{"compound": "LaIrAsF", "space_group": "P4/nmm", "method": "r2SCAN meta-GGA", "interband contribution to ε2 at 0.5 eV": 19, "interband contribution to ε2 at 0.75 eV": 16, "interband contribution to ε2 at 1 eV": 14, "interband contribution to ε2 at 1.25 eV": 5.9, "interband contribution to ε2 at 1.5 eV": 5.0, "interband contribution to ε2 at 2 eV": 15}
{"compound": "AgCN4H4", "space_group": "P-1", "method": "r2SCAN+rVV10 shifted to the HSE06 gap", "threshold energy for direct absorption of 1 per micrometer [eV]": 4.42, "computed optical absorption onset relative to Eg [eV]": 0.33, "threshold energy for direct absorption of 10 per micrometer [eV]": 4.45, "589 nm absorption coefficient due to k-conserving transitions [per μm]": 0.00, "ideal solar conversion efficiency of a 0.5 micron thick PV cell without phonon-assisted absorption [%]": 0.0}